Nb/N co-doped SrZrO3 perovskite (1 Nb replacing Zr and 1 N replacing O per 8 f.u.), lowest-energy configuration found, zero stress, space group P1, pseudocubic axes a ≤ b ≤ c, single-domain response at 0 K and constant strain by DFT-PBEsol (remark: the same calculation in r2SCAN+rVV10 missed its lab check; the cell is polar, so this may be a frozen ferroelectric's response) => lowest principal static k-value 36.2, second-largest principal static dielectric constant 42.1, largest principal static dielectric constant 47.1